{"formula": "PdAuO₂", "sg": "R-3m, no. 166", "xc": "r²SCAN", "ρλ perpendicular to the c-axis [10⁻¹⁶ Ω m²]": 9.765, "ρ × λ parallel to the c axis [10⁻¹⁶ Ω m²]": 20.29}
{"formula": "PtAgCu₂", "sg": "P4mm, no. 99", "xc": "r²SCAN", "ρλ perpendicular to the c-axis [10⁻¹⁶ Ω m²]": 8.567, "ρ × λ parallel to the c axis [10⁻¹⁶ Ω m²]": 11.38}
{"formula": "PdInSn", "sg": "P6₃mc, no. 186", "xc": "GGA-PBEsol", "ρλ perpendicular to the c-axis [10⁻¹⁶ Ω m²]": 10.38, "ρ × λ parallel to the c axis [10⁻¹⁶ Ω m²]": 16.27, "ν (Hill average)": 0.387, "vL (polycrystal) [km s⁻¹]": 3.419, "polycrystalline transverse sound velocity [km s⁻¹]": 1.468, "θD from the mean sound velocity [K]": 176.7}
{"formula": "LaPtNiSi", "sg": "R3m, no. 160", "case": "on the lattice of LaPtNiAl", "xc": "r²SCAN", "ρλ perpendicular to the c-axis [10⁻¹⁶ Ω m²]": 10.39, "ρ × λ parallel to the c axis [10⁻¹⁶ Ω m²]": 29.76}
{"formula": "Sc₃GeTe₂", "sg": "P-3m1, no. 164", "xc": "GGA-PBEsol", "ρλ perpendicular to the c-axis [10⁻¹⁶ Ω m²]": 19.86, "ρ × λ parallel to the c axis [10⁻¹⁶ Ω m²]": 20.57, "ν (Hill average)": 0.255, "vL (polycrystal) [km s⁻¹]": 4.786, "polycrystalline transverse sound velocity [km s⁻¹]": 2.745, "θD from the mean sound velocity [K]": 318.6}
{"formula": "hcp Cd", "sg": "P63/mmc", "case": "at 3 GPa", "xc": "GGA-PBEsol", "ρλ perpendicular to the c-axis [10⁻¹⁶ Ω m²]": 12.67, "ρ × λ parallel to the c axis [10⁻¹⁶ Ω m²]": 10.46}
{"formula": "Mo2IrNi", "sg": "I4/mmm", "xc": "r²SCAN", "ρλ perpendicular to the c-axis [10⁻¹⁶ Ω m²]": 7.428, "ρ × λ parallel to the c axis [10⁻¹⁶ Ω m²]": 16.16}
{"formula": "CaMoB₄", "sg": "P6/mmm, no. 191", "xc": "GGA-PBEsol", "ρλ perpendicular to the c-axis [10⁻¹⁶ Ω m²]": 11.39, "ρ × λ parallel to the c axis [10⁻¹⁶ Ω m²]": 38.87, "ν (Hill average)": 0.136, "vL (polycrystal) [km s⁻¹]": 9.603, "polycrystalline transverse sound velocity [km s⁻¹]": 6.233, "θD from the mean sound velocity [K]": 949.5}
{"formula": "Sr₂IrGe", "sg": "R3m, no. 160", "xc": "GGA-PBEsol", "ρλ perpendicular to the c-axis [10⁻¹⁶ Ω m²]": 12.67, "ν (Hill average)": 0.344}